Computed values

surface-hydroxylated m-HfO2(-111) (2.3 OH_t and 2.3 OH_br per nm²), surface Hf atom (bonded to 6 O, and to N of the adsorbate; 1.8 Å below the adsorbate-free surface's top heavy atom; one of 2 alike) beside the adsorbed product of the step O-Hf(NMe2)3* + O → O-Hf(NMe2)2(NMeCH2)* + OH (earlier: Hf(NMe2)4 binds at O-H and loses NMe2 as HNMe2), 0.76 nm⁻² coverage by HSE06 ΔSCF on r2SCAN+rVV10 geometries (remark: its lab check passed, but had no case like this; the product may have lower forms; less sure for a transition metal in a compound) → core-level Hf 4f7/2 binding-energy shift (relative to the substrate's own line) -0.03 eV